Calculated properties

## Ir(111)-(2×2) with 0.25 ML of O in fcc sites, surface Ir atom (bonded to 9 Ir, and to Cl of the adsorbate; 1.2 Å below the adsorbate-free surface's top heavy atom; one of 2 alike) beside intact adsorbed HfCl4, θ = 0.98 nm⁻²
r2SCAN+rVV10 results
smallest bonded Ir–Ir distance: 2.70 angstrom
maximum Ir–Ir bond length: 2.74 angstrom
Ir–Cl bond length to the adsorbate: 2.44 angstrom